crystal & case & theory & remark & C_Q(¹¹⁵In) [MHz] \\
\hline
a-InGaZnO₄ cooled at a rate of 270 × 10¹² K/s & In atom (bonded to 6 O; 2.68 Å from the defect) at interstitial H (charge +1; as a hydroxyl; nearest metals In at 2.6 Å, In at 2.7 Å, In at 2.8 Å, Ga at 2.8 Å and Zn at 2.9 Å) & LAK on r²SCAN geometries & such values missed their lab check, which had only other elements; a learned potential made the glass; includes a lasting rearrangement of the glass & 199 \\
amorphous In-Ga-Zn-O (In:Ga:Zn = 3:1:1) & In atom (bonded to 6 O; 3.94 Å from the defect) at interstitial H (charge -1; as a hydroxyl; nearest metals Ga at 2.4 Å, Zn at 2.7 Å, Ga at 2.8 Å, Zn at 2.8 Å and Zn at 3.0 Å) & LAK on r²SCAN geometries & such values missed their lab check, which had only other elements; a learned potential made the glass; it may ionize in a larger cell; metals trap two of the electrons, and in HSE06 such forms are almost never as stable as charge +1; includes a lasting rearrangement of the glass & 122 \\
amorphous In-Ga-Zn-O (In:Ga:Zn = 2:1:1) & In atom (bonded to 6 O; 2.87 Å from the defect) at interstitial H (charge +1; as a hydroxyl; nearest metals In at 2.6 Å, Ga at 2.6 Å, In at 2.6 Å, Ga at 2.6 Å and In at 2.9 Å) & LAK on r²SCAN geometries & such values missed their lab check, which had only other elements; a learned potential made the glass; includes a lasting rearrangement of the glass & -154 \\
amorphous In-Ga-Zn oxide (In:Ga:Zn = 3:1:2) & In atom (bonded to 6 O at 2.08 to 2.60 Å), defect-free, quenched sample 4 & LAK on r²SCAN geometries & such values missed their lab check, which had only other elements; a learned potential made the glass & 216 \\